Formula, Symmetry, System, Theory, Remark, Defect formation enthalpy ΔHf [eV]
In₂N₃Sc, Cmc2₁, "neutral V_In (site 1 of 2), 24-atom simulation cell, with respect to the elemental phases", r2SCAN meta-GGA, doubtful: it includes the strain energy of another functional's geometry, 6.5
rhombohedral antimony, -, "neutral Nᵢ, 32-atom simulation cell, with respect to the elemental phases", DFT-LDA, doubtful: it includes the strain energy of another functional's geometry, 1.6